Calculated properties

DFT-PBEsol predicts that LuRuCdH6 (R3m) has a density of 8.32 g/cm³ and a DOS at the Fermi level of 0.23 per eV per atom.
DFT (r2SCAN) gives orthorhombic PdK2Sb2 (Cmcm, No. 63) a density of 4.52 g/cm³, an E_compound − E_competing phases of 133 meV/atom, an E_coh per atom of 2.64 eV/atom and a DOS at the Fermi level of 0.44 per eV per atom.
DFT (r2SCAN) predicts that cubic CoRbCs2F6 (Fm-3m, No. 225) has a density of 4.71 g/cm³, an E_compound − E_competing phases of -30 meV/atom and an E_coh per atom of 3.98 eV/atom.
DFT (r2SCAN) predicts that tetragonal CrBaPF (P4/nmm, No. 129) has a magnetization M of 0.0 μB per atom.
DFT (r2SCAN) gives Be4Si2O7(OH)2 (Cmc21) a high-frequency dielectric constant ε∞ (r2SCAN) of 2.59.
DFT (LDA) gives rhombohedral Pt2IrB2 (R-3m, No. 166) a magnetization M of 0.0 μB per atom.
DFT-PBE gives ScO (Fm-3m) a magnetization M of 0.0 μB per atom.
r²SCAN+rVV10 gives Lu3SeSF5 (P63mc) an average volume per atom of 14 Å^3/atom.
r²SCAN0 gives RbLi3F4 (P-62c) a calculated energy band gap of 9.2 eV.
HSE06+D3 predicts that rhombohedral CsGeBr3 has a calculated energy band gap of 1.6 eV.
DFT (r2SCAN) predicts that tetragonal AgSr2Si2O7 (P-42_1m, No. 113) has a calculated minimum direct band gap of 0.72 eV.
DFT-PBE predicts that orthorhombic CuEu2S3 (Cmcm, No. 63) has a density of 5.80 g/cm³, an E_compound − E_competing phases of -48 meV/atom, an E_coh per atom of 4.36 eV/atom and a DOS at the Fermi level of 1.36 per eV per atom. In experiments on CuEu2S3 (orthorhombic, Pnma), the density is 5.85 g/cm³ (X-ray density).
r²SCAN+rVV10 gives 3R-In2ZnS4 an enthalpy of formation of -0.8 eV/atom.
DFT (r2SCAN) predicts that monoclinic In2Mg2Se5 (C2, No. 5) has an average volume per atom of 28 Å^3/atom.
r²SCAN+U gives orthorhombic RuFeO4 (Cmmm, No. 65) a density of 5.82 g/cm³ and a DOS at the Fermi level of 0.127 per eV per atom.
DFT (r2SCAN) predicts that TiIr (P4/mmm) has a shear elastic modulus of 90 GPa and a Young's modulus of elasticity of 242 GPa.
DFT-PBE gives tetragonal Ca5As2Te (I4/mcm, No. 140) a density of 3.44 g/cm³, an E_compound − E_competing phases of 34 meV/atom, an E_coh per atom of 3.36 eV/atom and a DOS at the Fermi level of 0.21 per eV per atom.
r²SCAN+rVV10 predicts that orthorhombic WO2F2 (P2_12_12_1, No. 19) has an enthalpy of formation of -2.5 eV/atom.
DFT (r2SCAN) gives SrEuAs2 (P63/mmc) an enthalpy of formation of -1.3 eV/atom.
hybrid DFT (HSE06) predicts that hexagonal NaBC (P6_3/mmc, No. 194) has a calculated minimum direct band gap of 2.03 eV.
DFT-PBE gives RhAl2 (Fm-3m) a density of 5.15 g/cm³, an E_compound − E_competing phases of 140 meV/atom, an E_coh per atom of 4.87 eV/atom and a DOS at the Fermi level of 0.50 per eV per atom.
a learned potential, which relaxed it where DFT didn't gives orthorhombic Ni5CaSi3 (Cmcm, No. 63) a volume after relaxation with a machine-learning potential only of 13.63 Å^3/atom, a MLIP formation energy of the MLIP-relaxed structure of -0.567 eV/atom and a distance to the convex hull for the structure optimised solely with a machine-learnt potential of 2 meV/atom.
DFT (r2SCAN) predicts that rhombohedral MgPb2TeO6 (R3, No. 146) has an enthalpy of formation of -1.6 eV/atom.
DFT (r2SCAN) gives tetragonal Zn2Co2Mn (P4_12_12, No. 92) an average volume per atom of 13 Å^3/atom.
DFT (r2SCAN) predicts that cubic AlLiO2 (Fd-3m, No. 227) has a calculated minimum direct band gap of 7.39 eV.
r²SCAN+U gives monoclinic NiSrF5 (C2/c, No. 15) a calculated energy band gap of 1.8 eV.
DFT-PBE predicts that tetragonal AlCsGeO4 (I-4, No. 82) has a magnetization M of 0.0 μB per atom.
DFT (r2SCAN) gives trigonal Lu2Cs3Cl9 (P-3m1, No. 164) a density of 3.96 g/cm³, an E_compound − E_competing phases of 15 meV/atom and an E_coh per atom of 4.12 eV/atom.
DFT (r2SCAN) predicts that tetragonal FeO5S (P4/n, No. 85) has an average volume per atom of 11 Å^3/atom.
DFT (r2SCAN) gives layered perovskite Ti3La2Na2O10 a density of 4.94 g/cm³, an E_compound − E_competing phases of 3 meV/atom and an E_coh per atom of 6.38 eV/atom.
hybrid DFT (HSE06) gives GeSiO4 (I-4) a calculated energy band gap of 6.8 eV.
DFT (r2SCAN) gives CsKCdO2 (P21/c) a density of 4.95 g/cm³, an E_compound − E_competing phases of -3 meV/atom and an E_coh per atom of 2.93 eV/atom.